compound & system & method & remark & result \\
\hline
the reaction W(OH)Cl4* + H* → WCl4* + H2O* on Si-terminated tetragonal WSi2(112) & - & harmonic transition-state theory on rev-vdW-DF2 & this method missed its lab check on barriers; the surface itself rearranges; a lower path, on which other bonds change too, may exist; a much lower path may exist; only an estimate, as no saddle converged; a reactant or product has no intact minimum; further bonds break past the saddle & log₁₀(k1/s⁻¹), forward step, per site with θ = 1 for each adsorbed reactant, T = 200 °C -16.5; log₁₀(k1/s⁻¹), forward step, per site with θ = 1 for each adsorbed reactant, T = 300 °C -11.3; log₁₀(k1/s⁻¹), forward step, per site with θ = 1 for each adsorbed reactant, T = 400 °C -7.7 \\
gas-phase oxidative addition IrCp(CO) + SiH2Cl2 → IrH(SiHCl2)Cp(CO) & - & PW6B95-D3(BJ)//ωB97X-D3(BJ) & the same calculation in ωB97M-V missed its lab check on activation energies; strong spin-orbit coupling is left out & activation enthalpy at 298 K relative to the separated reactants on the triplet surface -8.0 kJ mol⁻¹ \\
a-HfO2 (6.7 OH/nm²) & O atom (bonded to C, and to 2 Hf of the surface) of intact adsorbed MeCHO, coverage = 0.84/nm2 & r2SCAN+rVV10 & one small patch, and a learned potential made the glass; a bond of the surface opens & O–C bond length 1.39 angstrom; distance from O to the nearest surface Hf atom 2.14 angstrom; maximum O–Hf bond distance to the substrate 2.27 angstrom; perpendicular height above the outermost heavy atom of the adsorbate-free substrate -1.9 angstrom \\
otherwise H-terminated Si(110) & band of the torsion of SiH bonded to Si (mixed with the bend of H bonded to two Si; one mode per cell) at the reacting site after the step SiH2Cl* → SiH* + HCl(g) (at two bonded surface atoms (Si-SiH2Cl and Si-H)), computational cell 1.3 nm² in area & r2SCAN+rVV10 & the product may have lower forms & relative weight of the specified vibration in the band 48 % \\